According to r²SCAN, Zn<sub>5</sub>Pd<sub>3</sub>Sr<sub>2</sub> [Ibam, no. 72] has an optical dielectric constant (real part, 633 nm) of -15 and an imaginary part of the dielectric function at 633 nm of 13.
At the r²SCAN level, Rh<sub>5</sub>Ti<sub>3</sub> [Cmmm, no. 65] shows an optical dielectric constant (real part, 633 nm) of 9.4 and an imaginary part of the dielectric function at 633 nm of 30.